DFT results

Crystal  System  Method  Remark  Greatest height of the film's O beyond its outermost cations [Å]
a shorted capacitor of polar (Pca21) Hf0.5Zr0.5O2 (111) between Ir(111) electrodes  6 cation planes thick, ordered alloy, fcc Ir strained to fit the film, abrupt single-domain model, polarization counted from cubic fluorite, with 1/2 O removed and 1/2 N added for each outermost cation at its top interface, polarized toward the top interface, at the interface that the polarization points toward  r²SCAN+rVV10  not checked against measurements  0.48
polar orthorhombic Hf0.5Zr0.5O2(111) thin film (space group Pca2_1) with rhodium (111) top and bottom electrodes shorted together  6 cation planes thick, ordered alloy, fcc Rh strained to fit the film, abrupt single-domain model, polarization counted from cubic fluorite, with 1/2 O removed and 1/2 N added for each outermost cation at its top interface, polarized away from the top interface, at the interface that the polarization points away from  r²SCAN+rVV10  not checked against measurements  0.67